Mo₄Sn (P4/nmm, #129); r²SCAN; average volume per atom: 17.6 Å³/atom